First-principles data

We ran PBEsol on AgGePS (R3m) and found that its calculated band gap is 0.00 eV.
We ran LDA on SnHfSi2O7 (C2) and found that its calculated widest gap near the Fermi level is 3.065 eV and its calculated gap between filled and empty levels is 3.065 eV.
We ran LDA on Pt3Cu4Al (R3m) and found that its density of states within about 0.4 eV of the Fermi level is 0.564 states/eV per atom.
We ran HISS on SrZnOTe(100) surface (Cmc21) (8.5 Å thick) and found that its calculated smallest direct gap is 3.551 eV.
We ran PBEsol on ScCo4Sn2Ge4 (I-42m) and found that its density of states within about 0.4 eV of the Fermi level is 0.543 states/eV per atom.
We ran LDA on a 2D form of ordered GaTe0.5Se0.5 (P3m1) (layer count 2) (remark: doubtful) and found that its ionization energy is 4.78 eV.
We ran r2SCAN on ZrMnP(010) surface (Pnma) (3.6 Å thick) and found that its density of states within about 0.2 eV of the Fermi level is 0.759 states/eV per atom, its spin polarisation near the Fermi level is -7.28 % and its largest spin moment on one atom is 3.829 μB.
When Hf on the Ca site (HfCa) (15-fold site) in Ca3Cu8Ga3 (P-1) (sublattice concentration 1/6) is calculated with r2SCAN, the density of states within about 0.4 eV of the Fermi level is 0.409 states/eV per atom.
When Sr on the Nb site (SrNb) in InNbO4 (indium niobate) (P2/c) (sublattice concentration 1/4) is calculated with r²SCAN+D3(BJ)-ATM, the calculated widest gap near the Fermi level is 2.435 eV and the calculated gap between filled and empty levels is 0.560 eV.
When Y2IrGa3(10-10) surface (P63/mmc) (14.1 Å thick) is calculated with HSE06, the work function is 3.15 eV.
We ran r2SCAN on YPd2Si2(100) surface (I4/mmm) (8.2 Å thick) and found that its work function is 4.33 eV.
In experiments on undoped ZnGeP2 (I-42d), the band gap is 2.2 eV. We ran HSE06 on Si on the Zn site (SiZn) in chalcopyrite-type ZGP (sublattice concentration 1/8) and found that its calculated widest gap near the Fermi level is 0.972 eV and its calculated gap between filled and empty levels is 0.000 eV.
We ran r²SCAN-L on Sr2MgAu3Al4 (C222) and found that its density of states within about 0.4 eV of the Fermi level is 0.491 states/eV per atom.
We ran r2SCAN on a neutral Sc vacancy (VSc) (site 2 of 2) in ordered YSc1.5Ga0.5N3 (C2/m) (36-atom supercell) and found that its mean outward shift of the defect site's first shell of neighbours is 0.192 Å and its largest shift of a host atom is 0.429 Å.
When Hf on the Ni site (HfNi) in ilmenite nickel titanium oxide (R-3) (sublattice concentration 1/8) is calculated with r2SCAN (remark: not the ground state), the lattice constant a is 5.049 Å, the lattice constant c is 13.89 Å, the mean distance from the doped site to its 6 nearest neighbours is 2.084 Å and the change in volume per atom is 2.239 %.
We ran PBEsol on neutral Sb on the Mg site (SbMg) in KMg4Sb3 (P4/mmm) (32-atom supercell, elemental reference states) (remark: doubtful) and found that its defect formation energy is 1.69 eV.
We ran r2SCAN on Li on the Mg site (Li_Mg) (site 1 of 2) in Mg3VO4 (Cmmm) (sublattice concentration 1/12) and found that its lattice constant a is 5.981 Å, its lattice constant b is 8.474 Å, its lattice constant c is 2.955 Å, its mean distance from the doped site to its 6 nearest neighbours is 2.142 Å and its change in volume per atom is -1.032 %.
When a neutral In interstitial (In_i) in Au2AgIn2 (Pmmn) (30-atom supercell) is calculated with r2SCAN, the largest shift of a host atom is 0.425 Å.
As measured, undoped MgTiO3 (geikielite, R-3) has a band gap of 3.7 eV. We ran r2SCAN on Mo on the Ti site (MoTi) in lithium niobate-type magnesium metatitanate (sublattice concentration 1/8) and found that its calculated widest gap near the Fermi level is 2.510 eV and its calculated gap between filled and empty levels is 0.324 eV.
We ran r2SCAN on MnFeSi2 (P21) and found that its net moment is 0.76 μB/atom.
When ZrPd3 (I4/mmm) is calculated with r2SCAN, the density of states within about 0.2 eV of the Fermi level is 0.345 states/eV per atom and the mean Fermi velocity is 5.373 10⁵ m/s.
We ran N12 on TlHfSe2Cl(100) surface (P21/m) (8.2 Å thick) and found that its ionization energy is 5.18 eV.
When I on the Se site (ISe) (site 3 of 4) in PtSSe (Cm) (12.5% I substitution) is calculated with r²SCAN+D3(BJ), the calculated gap between filled and empty levels is 0.000 eV.
We ran HSE06 on MnFeB8 (P2/m) and found that its calculated band gap is 0.00 eV.